r2SCAN ΔSCF on r2SCAN+rVV10 geometries predicts that a surface Mo atom (bonded to O and 10 Mo, and to O of the adsorbate; 1.1 Å below the adsorbate-free surface's top heavy atom) beside intact adsorbed H2O on O-covered Mo(110) (0.50 ML, threefold sites, 2×1) (coverage 0.89 per nm²) has a core-level Mo 3d5/2 binding energy (from the Fermi level, calibrated to one measured line) of 228.16 eV, a core-level Mo 3d5/2 binding-energy shift (relative to the substrate's own line) of 0.26 eV, an initial-state part of the Mo 3d5/2 shift (relative to the substrate's own line) of 0.42 eV and a final-state (screening) part of the Mo 3d5/2 shift (relative to the substrate's own line) of -0.16 eV.